Simulation summary

compound & space group & measured & theory & E$_{form}$ [eV atom⁻¹] \\
\hline
Hg3AsS4Cl & P63mc & - & r2SCAN+rVV10 & -0.34 \\
NbMoTe$_{3}$I & Pmmn & - & r2SCAN+rVV10 & -0.43 \\
manganese(IV) oxide (MnO$_{2}$) & Pnnm & MnO2 (phase not stated): formation enthalpy = -520 kJ/mol, or -1.796 eV/atom (298 K) & r2SCAN+U & -1.81 \\
Os$_{5}$ZnAl$_{7}$ & I4mm & - & DFT-r2SCAN & -0.45 \\
RbKF$_{2}$ & P6$_{3}$/mmc & - & r2SCAN+rVV10 & -2.93 \\
Ba$_{3}$TiO$_{5}$ & I4/mcm & - & DFT-r2SCAN & -3.19 \\
Ba$_{4}$As$_{2}$Se & Pnma & - & DFT-r2SCAN & -1.61 \\
γ-NaV$_{2}$O$_{5}$ & - & - & DFT-r2SCAN & -2.57 \\
LaRhPO & P4/nmm & - & DFT-r2SCAN & -2.27 \\
vanadyl arsenate (VO(AsO$_{4}$)) & P4/n & - & DFT-r2SCAN & -1.85 \\
CoNi3Sb4 & Pmma & - & DFT-r2SCAN & -0.20 \\
AgCuMgSiTe$_{3}$Se & P1 & - & r2SCAN+rVV10 & -0.38 \\